Simulation summary

Q: What does r2SCAN give for monoclinic TaSbO5 (C2/c, no. 15)?
A: The Pugh ratio (K/G) is 1.95, the speed of longitudinal sound waves is 7.09 km/s, the S-wave velocity VS is 3.91 km/s, the mean acoustic wave velocity is 4.36 km/s, the characteristic Debye temperature Θ is 564 K and the κL,min is 1.6 W/m-K.

Task: estimate the r2SCAN result for tetragonal RuAgP (P4/nmm, no. 129).
Answer: Ru 4d electron count per atom (filled states) 7.5, band center ε_4d − EF of occupied Ru states -2.89 eV, Ag 4d electron count per atom (filled states) 9.8, band center ε_4d − EF of occupied Ag states -4.83 eV, P 3p electron count per atom (filled states) 3.5 and band center ε_3p − EF of occupied P states -4.92 eV

Task: estimate the r2SCAN result for Ni7Pd (P-6m2).
Answer: Pd atomic magnetic moment μ(Pd) 0.27 μ_B

Task: estimate the r2SCAN result for hexagonal YIrSn (P-62m, no. 189) (remark: metallic, and in good metals electrons carry most of the heat).
Answer: Pugh ratio (K/G) 2.92, speed of longitudinal sound waves 4.22 km/s, S-wave velocity VS 2.05 km/s, mean acoustic wave velocity 2.30 km/s, characteristic Debye temperature Θ 248 K and κL,min 0.61 W/m-K

Q: What does r2SCAN+rVV10 give for cubic La3Pd3Sb4 (I-43d, no. 220)?
A: The cell volume per atom is 25.0 A^3/atom.

Q: What does r2SCAN give for tetragonal Au2AgAl (P4/mmm, no. 123)?
A: The unscreened Drude plasma energy is 7.81 eV, the lowest of the three principal unscreened plasma energies is 7.06 eV, the plasmonic quality factor −ε1/ε2 at 633 nm is 1.4, the fraction of incident sunlight absorbed by an opaque specimen is 20 %, the luminous transmittance T_lum for a 10 nm thin film is 24 % and the spectral width of the hyperbolic regime is 0.00 eV.

Q: What does r2SCAN + SOC give for tetragonal potassium gallium hydride (KGaH4) (P4_2/nmc, no. 137)?
A: The spin-orbit-induced spin splitting in the valence band is 0.00 meV, the linear-in-k valence-band spin-splitting parameter is 0.00 eV Å, the conduction-band spin splitting Δc is 0.00 meV and the CB spin-splitting coefficient α is 0.00 eV Å.

Q: What does r2SCAN give for orthorhombic V3AsN (Cmcm, no. 63)?
A: The 450 nm reflectance is 52 %, the 550 nm reflectance is 55 %, the 633 nm reflectance is 56 % and the 650 nm reflectance is 55 %.

Task: estimate the r2SCAN + SOC result for rhombohedral B3N3H3F3 (R-3c, no. 167).
Answer: spin-orbit-induced spin splitting in the valence band 0.00 meV, linear-in-k valence-band spin-splitting parameter 0.00 eV Å, conduction-band spin splitting Δc 0.00 meV and CB spin-splitting coefficient α 0.00 eV Å

Q: What does r2SCAN give for tetragonal WPd6In (P4/mmm, no. 123)?
A: The bulk elastic modulus is 190 GPa.

Q: What does r2SCAN give for orthorhombic YNiCu2Zn (Imm2, no. 44)?
A: The cell volume per atom is 15.7 A^3/atom.

Task: estimate the r2SCAN shifted to the HSE06 gap result for rhombohedral Ba(PF6)Cl (R3m, no. 160).
Answer: refractive index perpendicular to the c axis at 589 nm 1.49 and refractive index nc at 589 nm 1.45

Task: estimate the r2SCAN result for triclinic MoGaAl (P1, no. 1).
Answer: 450 nm reflectance 46 %, 550 nm reflectance 51 %, 633 nm reflectance 51 % and 650 nm reflectance 51 %

Q: What does r2SCAN give for Mg5ZnIn8 (I-4)?
A: The minimum Zn–In interatomic distance is 2.82 angstrom, the minimum Mg–In interatomic distance is 2.96 angstrom and the nearest-neighbour In–In distance is 3.01 angstrom.

Task: estimate the r2SCAN result for trigonal Mg7IrPt2 (P3m1, no. 156).
Answer: 400–700 nm absorption cross section per volume of a sphere in water in the small-particle limit 20 μm²/μm³ and 700–1350 nm absorption cross section per volume of a sphere in water in the small-particle limit 4.5 μm²/μm³

Q: What does r2SCAN+rVV10 give for monoclinic Sn6SbTe3Se2 (C2/m, no. 12)?
A: The Sn 5s electron count per atom (filled states) is 1.8, the band center ε_5s − EF of occupied Sn states is -6.30 eV, the Sn 5p electron count per atom (filled states) is 2.0, the Sb 5s electron count per atom (filled states) is 1.6, the band center ε_5s − EF of occupied Sb states is -9.30 eV and the Sb 5p electron count per atom (filled states) is 3.5.